{"formula": "O15 P4 Ta2", "sg": "#4", "xc": "r²SCAN", "V/N [Å³ per atom]": 14.0}